Computed values

With vdW-DF2, we obtain for a neutral V$_{F}$ center (next to 1 Hg and 2 Li) in HgLi$_2$HF$_6$ (space group No. 12) (30-atom simulation cell, with respect to the elemental phases) (remark: doubtful: it includes the strain energy of another functional's geometry) an E$_f$ of 1.0 eV.